Computed values

compound & space group & system & method & result \\
\hline
AlB2-type B$_2$Ti & P6/mmm, no. 191 & +2.4% [1$\bar{1}$00] uniaxial strain & DFT-r2SCAN & mean density of states in a window of roughly ±0.2 eV centred on E$_F$ 0.122 states/eV per atom; intraband plasma frequency ω$_p$ (isotropic average) 3.521 eV; product of resistivity and electron mean free path, averaged over directions 24.37 10⁻¹⁶ Ω m²; total energy per atom referenced to zero strain 9.579 meV/atom; σ$_{uniaxial}$ (tensile > 0) 14.80 GPa \\
TaWNb2 & F-43m & - & PW91 & mean density of states in a window of roughly ±0.2 eV centred on E$_F$ 1.049 states/eV per atom; average Fermi velocity 6.107 10⁵ m/s \\